hybrid DFT (HSE06) gives AuCaSrBa2 (P4/mmm, tetragonal) (remark: doubtful: it includes the strain energy of another functional's geometry) an E_form of -0.3 eV/atom.

DFT-PBEsol predicts that HfBaN2 (P4/nmm, tetragonal) has an E_form of -1.5 eV/atom.

DFT-PBEsol predicts that PdPt5Si3 (Amm2, orthorhombic) has an E_form of -0.7 eV/atom.

PET-MAD-S 1.6 (machine-learned potential) predicts that Ca3Zn5S7Se (P3m1) has an E_form of -1.3 eV/atom.

SCAN predicts that IrNiSi2 (Pmn21) (remark: doubtful: it includes the strain energy of another functional's geometry) has an E_form of -0.7 eV/atom.

TM predicts that ZnTaTiC (R3m, rhombohedral) has an E_form of -0.5 eV/atom.

hybrid DFT (HSE06) predicts that Al3GaP3Sb (Amm2, orthorhombic) has an E_form of -0.5 eV/atom.

DFT (r2SCAN) gives HfCs2Cl2I4 (C2/m, monoclinic) an E_form of -1.8 eV/atom.